DFT results

1. NaBC4O8(100) surface (#63), O-terminated, with O and C beneath, from the bulk band edges: r2SCAN electron affinity 4.0 eV
2. La3BiO3(100) surface (#12), O-terminated, with La2Bi beneath, from the bulk band edges: r2SCAN electron affinity 1.7 eV
3. C9H10AgNO2(001) surface (#4), H-terminated, with H (out of CH), C (out of CH), H, C, C and CH beneath, from the bulk band edges: HSE06 electron affinity 1.1 eV
4. Ba3Fe2Ge4O14(100) surface (#5), terminated by a half-occupied layer of BaFe2, with 2 O beneath, from the bulk band edges: r2SCAN+U electron affinity 1.8 eV
5. CsUVO6(001) surface (#14), O-terminated, with V beneath, from the bulk band edges: HSE06 electron affinity 4.0 eV
6. BaUTiO6(001) surface (#14), O-terminated, with TiO beneath, from the bulk band edges: r2SCAN electron affinity 4.0 eV
7. KBi2CuS4 (Cmc21), (100) surface, ending in half a plane of KBi2CuS4 over KBi2CuS4, from the bulk band edges: r2SCAN electron affinity 3.5 eV
8. ZnVP2O7(110) surface (#14), O-terminated, with O and ZnVO5 beneath, from the bulk band edges: HSE06 electron affinity 1.8 eV
9. AgP2(10-1) surface (#14), Ag-terminated, with P beneath, from the bulk band edges: r2SCAN electron affinity 3.9 eV
10. InSiTe3(10-13) surface (#162), Te-terminated, with Te, SiTe, In, Te and Te beneath, from the bulk band edges: r2SCAN+rVV10 electron affinity 4.7 eV
11. AgSnF5(10-2) surface (#15), F-terminated, with AgSnF3 beneath, from the bulk band edges: HSE06 electron affinity 4.5 eV
12. Ga7BN8 (Cm), (021) surface, ending in Ga3BN4 over Ga4N3, from the bulk band edges: r2SCAN electron affinity 3.6 eV
13. Ca3Ga2Si3O12(110) surface (#230), terminated by a half-occupied layer of Ga2O2, with O, 2 O, CaSi, 2 O, CaSi, 2 O, CaSi, 2 O, O, Ga2O2 and O beneath, from the bulk band edges: r2SCAN electron affinity 2.0 eV
14. 6H-Ba3Cr2WO9(11-20) surface (#194), terminated by 2 O, with O beneath, from the bulk band edges: HSE06 electron affinity 2.9 eV
15. chalcopyrite BeSiAs2(001) surface (#122), terminated by a half-occupied layer of As, with BeSi beneath, from the bulk band edges: HSE06 electron affinity 4.2 eV
16. Ba2Ca(HPO4)2(H2PO4)2(011) surface (#14), terminated by H (out of BaHO2), with BaO2 (out of BaHO2) and HO beneath, from the bulk band edges: r2SCAN electron affinity 0.4 eV